Computed values

AgSbS in Pmn21; HSE06; lowest zone-centre optic mode frequency (negative when imaginary): 33.28 1/cm
CaGe2Y in Amm2; PBEsol; lowest zone-centre optic mode frequency (negative when imaginary): 92.92 1/cm; electron-phonon mass enhancement parameter λ: 0.386; electron mean free path λ (300 K): 5.341 nm
Au2CoInPd in P3m1; PBEsol (remark: not the ground state); lowest zone-centre optic mode frequency (negative when imaginary): 76.46 1/cm
delta-WN in P-6m2, +0.75% shear strain between [0001] and [1-100]; HISS; lowest zone-centre optic mode frequency (negative when imaginary): 498.7 1/cm
InN3Sc2 in Immm, +1.6% equibiaxial strain in (010); r2SCAN; lowest zone-centre optic mode frequency (negative when imaginary): 127.7 1/cm; orientation-averaged phonon thermal conductivity at 300 K: 12.61 W/(m·K); average lattice thermal conductivity of the isotopically pure crystal at 300 K: 12.62 W/(m·K)
pentacopper silicide in R32; PBEsol; lowest zone-centre optic mode frequency (negative when imaginary): 107.9 1/cm
Al2PAs in P3m1, -1.2% biaxial strain in the (0001) plane; PET-OMAD-S (machine-learned potential); lowest zone-centre optic mode frequency (negative when imaginary): 77.68 1/cm; orientation-averaged phonon thermal conductivity at 300 K: 42.42 W/(m·K); lattice thermal conductivity perpendicular to the c axis at 300 K: 45.55 W/(m·K); lattice contribution to the c-axis thermal conductivity at 300 K: 36.16 W/(m·K); average lattice thermal conductivity of the isotopically pure crystal at 300 K: 42.42 W/(m·K)
aluminium tetraoxycarbide in Cmc21; CHGNet 0.3.0 (machine-learned potential); lowest zone-centre optic mode frequency (negative when imaginary): 117.4 1/cm
AsBiSTe2 in P2/m, in the unit cell of BiSbTe2S; rVV10; lowest zone-centre optic mode frequency (negative when imaginary): -67.90 1/cm
O6SSnSr in P312; r2SCAN; lowest zone-centre optic mode frequency (negative when imaginary): 129.5 1/cm; average high-frequency dielectric constant: 3.262; n_avg (long-wavelength limit, mean over directions): 1.806; extraordinary minus ordinary refractive index: -0.166
CoLa2NiRh2 in C2/m; PBEsol; lowest zone-centre optic mode frequency (negative when imaginary): 86.70 1/cm
Ag3Li in Pm-3m, in the unit cell of PtAg3; rVV10; lowest zone-centre optic mode frequency (negative when imaginary): 95.78 1/cm